Compound; Symmetry; System; Theory; Remark; Result
Ga2AlAs3; I-4m2; at 0.5 GPa; PBEsol; without LO-TO splitting; top zone-centre optical mode 376 1/cm
SrCu2O2; I41/amd; +1% biaxial strain in the (001) plane; r2SCAN; -; "strain energy per atom 0.646 meV atom⁻¹; half-trace of the in-plane stress tensor (compression negative) 0.911 GPa"